alpha-cristobalite SiO2 (101) surface carrying 4.9 × 10¹⁴ single silanols/cm², band of the In-O stretch of O bonded to Hf and In (one mode per cell) at the reacting site after the step Hf-O-H* + InMe3 → Hf-O-InMe2* + CH4 (earlier: HfCl4 binds at O-H and loses Cl as HCl, then H2O replaces the grafted group's Cl with OH, releasing HCl (three times)), computational cell 1.6 nm² in area | rev-vdW-DF2 (remark: the product may have lower forms) | average bond length for the stretching mode: 2.174 Å
amorphous InGaZnO4 surface carrying 6.9 × 10¹⁴ OH/cm², band of the O-H stretch of weakly hydrogen-bonded OH bonded to two Zn (one mode per cell) at the reacting site after the step O-H* + MoO2Cl2 → O-MoO2Cl* + HCl, computational cell 1.2 nm² in area | rev-vdW-DF2 (remark: one small patch, and a learned potential made the glass; the product may have lower forms) | average bond length for the stretching mode: 0.977 Å
(0001) surface of β-Si3N4 bearing 6.0 NH2 and 6.0 NH per square nanometer, band of the antisymmetric N-C stretch of CH3 bonded to N (2 modes per cell) at the reacting site before the step N-Hf(NH2)(NMe2)2* + NH3 → N-Hf(NH2)2(NMe2)* + HNMe2 (earlier: Hf(NMe2)4 binds at N-H and loses NMe2 as HNMe2, then NH3 replaces the grafted group's NMe2 with NH2, releasing HNMe2), computational cell 1.5 nm² in area | rev-vdW-DF2 | average bond length for the stretching mode: 1.451 Å
pristine m-HfO2(-111) surface, band of the antisymmetric C-H stretch of CH3 bonded to N (the 2nd highest in wavenumber of 3 such; 2 modes per cell) at the reacting site after the step SiMe2(NMe2)2 → SiMe2(NMe2)* + NMe2*, computational cell 1.3 nm² in area | PBEsol (remark: the product may have lower forms) | average bond length for the stretching mode: 1.106 Å